Calculated properties

r²SCAN+U gives Y$_2$MnFeO$_6$ (P2$_1$/m, no. 11) a volume per atom of 11 Å³ per atom.

GGA-PBE predicts that Cs$_2$KTaS$_4$ (I$\bar{4}$2m, no. 121) has a volume per atom of 36 Å³ per atom.

r²SCAN+rVV10 gives LiAlSiS$_4$ (I$\bar{4}$, no. 82) a volume per atom of 21 Å³ per atom.

HSE predicts that Cs$_2$LaCuBr$_6$ (Fm$\bar{3}$m, no. 225) has a volume per atom of 36 Å³ per atom.